Computed values

With PBEsol+D3, we obtain for ordered BeSe0.5Te0.5(110) (I-42d) (5.7 Å film) (remark: doubtful: it includes the strain energy of another functional's geometry) a surface formation energy of 0.8 J m⁻².